C1 Se2 (Cmce), at a pressure of 4 GPa; HSE06+D3(BJ); electron effective mass 0.57 m_e
C$_{18}$H$_{15}$NO$_{2}$ (P2$_{1}$); TASK; electron effective mass 3.65 m_e
tetragonal tungsten bronze K$_{3}$Li$_{2}$Nb$_{5}$O$_{15}$ (P4/mbm); r2SCAN meta-GGA; electron effective mass 0.54 m_e
Ag1 Cs1 F6 Pt1 (P312), lattice fixed to that of RbAgPtF$_{6}$; r2SCAN meta-GGA (remark: doubtful); electron effective mass 3.27 m_e
C$_{3}$H$_{6}$N$_{10}$O$_{3}$ (P1), at a pressure of 2 GPa; rVV10 (remark: doubtful); electron effective mass 4.99 m_e
Ba2Sc2S5 (Ima2); DFT (PBEsol); electron effective mass 0.39 m_e
KO (Cmce), -0.75% uniaxial strain along [100]; mBJ; electron effective mass 1.31 m_e
C12H14N2O2Te4 (P21/c); rVV10; electron effective mass 2.09 m_e